[r2SCAN] MnCo2Sn3 (Cmmm): calculated band gap in the presence of spin-orbit coupling = 0.00 eV
[r2SCAN+rVV10] C13H10Cl2N2PtS (P-1): electron mass 10° off the [10−1] direction = 14 m_e